Computed values

ordered In$_{0.5}$Sc$_{0.5}$N in P$\bar{3}$m1 by r2SCANh -> calculated band gap E$_g$ 2.04 eV
Li$_6$AsBi in P$\bar{6}$m2 by r²SCAN -> volume 18.7 Å3/atom